Calculated properties

cubic V3Si (in the unit cell of V3Ge) was studied in AM05 (remark: doubtful: the average over energy may be far from the value at the Fermi level itself, and can even change the other way), where its density of states within about 0.2 eV of the Fermi level equals 1.527 states/eV per atom.
Zn2VLa (P4/mmm) (in the unit cell of LaMnZn2) was studied in RPBE (remark: doubtful), where its density of states within about 0.2 eV of the Fermi level equals 1.004 states/eV per atom.